Calculated properties

* SiF3 adsorbed on Si-terminated ZrSi2(021) (axes c < a < b): rev-vdW-DF2 (remark: this method missed its lab check) formation energy relative to HF(g), SiH4(g) and H2(g) -4.72 eV
* extra O atom at an interstitial site near the amorphous Al2O3/amorphous InGaZnO4 interface, interface 2, 6.0 Å deep in a-InGaZnO4, charge +2 bonded to 2 O, charge -2 bonded to 1 Ga + 3 In + 1 Zn: HSE06 (remark: one site in one model) total spin moment in charge state +2 0.00 μ_B, shortest bond length of the O atom, to O, charge state +2 1.412 Å, Q(O) from IAO analysis, charge state +2 -0.04 e
* gas-phase ligand-exchange reaction Sc(C2H5)2Cl + Zn(C2H5)2 → Sc(C2H5)3 + Zn(C2H5)Cl: collision-limit rate theory on r2SCAN-D4//ωB97X-D3(BJ) (remark: not checked against measurements; no saddle was found, and the real rate may be far lower) log10 of the upper-bound bimolecular rate constant in cm³/(molecule·s) at 100 °C (high-pressure limit) -20.5, log10 of the upper-bound bimolecular rate constant in cm³/(molecule·s) at 200 °C (high-pressure limit) -18.1, log10 of the upper-bound bimolecular rate constant in cm³/(molecule·s) at 300 °C (high-pressure limit) -16.5, log10 of the upper-bound bimolecular rate constant in cm³/(molecule·s) at 400 °C (high-pressure limit) -15.3
* monoclinic ZrO2 (P21/c), Y_Zr-F_i pair, net charge -2 e: r²SCAN (remark: such values missed their lab check) initial-state ΔE_B(O 1s), defective minus perfect crystal, for a single atom 2.0 Å from the defect centre (lower signed value of 2 site types there) -0.93 eV, initial-state ΔE_B(O 1s) w.r.t. perfect crystal (one atom at r = 2.0 Å from defect center, higher-valued of 2 site types at this r) -0.78 eV, defect-induced change in the 1s binding energy of one oxygen atom 2.5 Å from the center of the defect (initial-state model, relative to the perfect crystal) -0.48 eV, defect-induced change in the 1s binding energy of one oxygen atom 2.7 Å from the center of the defect (initial-state model, relative to the perfect crystal) -0.53 eV, initial-state O 1s core-level binding energy shift relative to pristine bulk for an atom 3.0 Å from the defect center (3rd highest value among 3 inequivalent site types at that distance) -0.54 eV, initial-state O 1s core-level shift (ΔBE) from pristine bulk for one atom in the shell 3.0 Å from the defect center, ranked 2nd of the shell's 3 site classes by decreasing value -0.47 eV
* GaF3(01-12) with one added GaF3 unit, ligand transfer F* + SiCl4 → Cl* + SiFCl3, which hands Cl to the added Ga atom (originally bonded to 6 F), 2.01 nm² cell: ωB97M-V//r2SCAN+rVV10 (remark: not checked against measurements; the product has a lower form) energy of reaction between the separated reactants and the separated products -0.54 eV
* uncovered (111) face of CoSi2 with a terminal silicon–cobalt–silicon trilayer, surface Co atom (bonded to 7 Si, and to Ti of the adsorbate; 0.7 Å below the adsorbate-free surface's top heavy atom) beside intact adsorbed Ti(OMe)4, surface coverage 0.91 nm⁻²: r2SCAN+rVV10 d_min(Co–Si) 2.27 Å, d_max(Co–Si) 2.34 Å, Co(surface)-Ti(adsorbate) bond distance 2.48 Å
* hydroxylated α-cristobalite SiO2(101) (single silanols, 4.9 OH/nm²), loss peak (mostly the O-H stretch of hydrogen-bonded OH bonded to Ge) in the infrared difference spectrum (after less before, reacting groups only, field normal to the surface, 20 cm-1 line width) of the step Ge-O-H* + Hf(NMe2)4 → Ge-O-Hf(NMe2)3* + HNMe2 (earlier: GeCl4 binds at O-H and loses Cl as HCl, then H2O replaces the grafted group's Cl with OH, releasing HCl (three times)), in-plane cell area of 1.6 nm²: r2SCAN+rVV10 (remark: such values missed their lab check in r2SCAN+rVV10; the product may have lower forms) harmonic frequency 3515 cm⁻¹
* bare (110)-oriented GaAs substrate, etch step NF3(g) → F (on 1 Ga) + NF2 (on 1 As) (NF3 breaking its N-F bond), simulation cell of 1.35 nm²: transition-state theory on rev-vdW-DF2//r2SCAN+rVV10 (remark: not checked against measurements) log10 of the reaction rate per free site in s⁻¹ from the gas phase at 1 Torr and 25 °C 2.8, log10 of the reaction rate per free site in s⁻¹ from the gas phase at 1 Torr and 250 °C 2.6, log10 of the reaction rate per free site in s⁻¹ from the gas phase at 1 Torr and 600 °C 2.7, decadic logarithm of the barrier-crossing rate constant in s⁻¹ from the adsorbed state at 25 °C 11.6
* Ca-doped polar orthorhombic Hf0.5Zr0.5O2 (Pca2₁) with Ca on 6.25% of cation sites and charge-compensating vacancies on 3.12% of O sites, -2% biaxially strained (001) film, disorder represented by a single Hf15Zr15Ca2O62 SQS, concerted polarization flip via Pbcm as the oxygens pass between cations from one side of their plane to the other: LDA (remark: the same calculation in r2SCAN+rVV10 missed its lab check; real films switch at far lower fields) intrinsic E_c from the steepest slope of the path (forward) 21.4 MV/cm, intrinsic coercive field for backward switching, from the steepest slope of the energy path 21.3 MV/cm
* non-crystalline Si3N4 with 4.3 F and 4.3 NH terminations per nm², W atom (bonded to 6 F, and to N of the surface) of intact adsorbed WF6, surface coverage 0.86 nm⁻²: r2SCAN on r2SCAN+rVV10 geometries (remark: one small patch, and a learned potential made the glass; the surface is metastable, as it has a lower form; at best metastable, as a reacted form is lower) W Bader charge (ground state) 3.34 e
* hydroxylated α-Al2O3(0001) surface with 15.3 nm⁻² of bridging OH, reaction O-H* + O-Si(OH)3* → (O)2Si(OH)2* + H2O (condensation; following O-H* + SiCl4 → O-SiCl3* + HCl and then O-SiCl3* + H2O → O-SiCl2(OH)* + HCl and then O-SiCl2(OH)* + H2O → O-SiCl(OH)2* + HCl and then O-SiCl(OH)2* + H2O → O-Si(OH)3* + HCl; the grafted Si is bonded to one O of the surface), in-plane supercell area of 1.37 nm²: r2SCAN+rVV10 (remark: not checked against measurements) activation energy E_a 1.39 eV, activation barrier for the reverse reaction, starting from the adsorbed products 0.66 eV, overall barrier for reaction and desorption, taken as the largest uphill energy difference from any earlier to any later state 1.39 eV
* gas-phase ligand-exchange reaction InF3 + SiCl4 → InClF2 + SiCl3F: transition-state theory with Eckart tunneling on r2SCAN-D4//ωB97X-D3(BJ) (remark: not checked against measurements; part of the path wasn't followed, so the barrier may be higher; overstated, as the saddle lies below the reactants) log10 of the bimolecular rate constant in cm³/(molecule·s) at 100 °C (high-pressure limit) -11.0, log10 of the bimolecular rate constant in cm³/(molecule·s) at 200 °C (high-pressure limit) -11.7, log10 of the bimolecular rate constant in cm³/(molecule·s) at 300 °C (high-pressure limit) -12.1, log10 of the bimolecular rate constant in cm³/(molecule·s) at 400 °C (high-pressure limit) -12.4
* wurtzite GaN (P63mc), As_N-Li_Ga pair, global-minimum configuration found for each charge state: HSE06 (remark: not checked against measurements) charge-state -2 relaxation volume, Fermi level pinned to the valence band edge 16.0 Å3, relaxation volume of the defect with charge -2, electron chemical potential at the CBM 3.8 Å3, change in formation energy per unit tensile biaxial strain in the (001) plane for charge state -2 with the Fermi level at the valence band maximum -282 meV/%, strain derivative of the defect formation energy under uniaxial tension along [100], charge state -2, Fermi level at the VBM -96 meV/%
* amorphous In-Ga-O with In:Ga = 1:5, O atom (bonded to 3 Ga; 3.24 Å from the defect) at an O vacancy holding one H (charge -1; as H on metal; the missing O was bonded to 1 In and 2 Ga; nearest metals Ga at 1.7 Å, In at 1.8 Å, Ga at 2.2 Å, Ga at 3.2 Å and Ga at 3.3 Å): HSE06 on r2SCAN geometries (remark: such values missed their lab check; a learned potential made the glass; metals trap two of the electrons, and in HSE06 such forms are almost never as stable as charge +1) ¹⁷O NMR quadrupolar coupling parameter C_Q 5.01 MHz
* the intermediate in the aqueous cleavage of the Si-Ge bond of Si(GeH3)3-GeH3 (a cluster model of SiGe) by HF2⁻ with NH4⁺, 3 further explicit waters, etchant at 1 mol/L, its parts already together, direct path with no adduct; at this point: with the bond broken and a new group on the center: ωB97M-V/SMD//B3LYP-D4 Wiberg index of the scissile Si–Ge bond to the leaving group 0.05, IAO net charge q(Si) of the central atom 0.63 e, charge of the departing Ge atom in the intrinsic atomic orbital basis -0.28 e, Wiberg bond index of the newly formed Si–F bond 0.55
* surface reaction MoOCl4* + SiI3* → MoOCl3* + SiClI3* on the Si-terminated (10-11) surface of hexagonal MoSi2: harmonic transition-state theory on rev-vdW-DF2 (remark: this method missed its lab check on barriers; the surface itself rearranges; an adsorbate has partly split; the path may rise further; only an estimate, as no saddle converged; further bonds break past the saddle) log10 of the forward rate constant in s⁻¹ at 200 °C, per site at unit coverages -7.7, log10 of the forward rate constant in s⁻¹ at 300 °C, per site at unit coverages -4.2, log10 of the forward rate constant in s⁻¹ at 400 °C, per site at unit coverages -1.6